Calculated properties

Crystal; Case; Functional; Mean length of the stretching bonds [Å]
hydroxylated monoclinic HfO2(-111) with terminal and bridging OH densities of 2.3 and 2.3 nm⁻² respectively; band of the O-H stretch of OH bonded to two Hf (2 modes per cell) at the reacting site before the step O-H* + RuCp2 → O-Ru(C5H5)* + CpH, cell area 1.3 nm²; rev-vdW-DF2; 0.975
α-cristobalite SiO2(101) with 4.9 single silanols per nm²; "band of the O-H stretch of OH bonded to Hf (the highest in wavenumber of 3 such; one mode per cell) at the reacting site before the step Hf-O-H* + Zr(NMe2)4 → Hf-O-Zr(NMe2)3* + HNMe2 (earlier: HfCl4 binds at O-H and loses Cl as HCl, then H2O replaces the grafted group's Cl with OH, releasing HCl (three times)), 1.6 nm² cell"; PBEsol; 0.964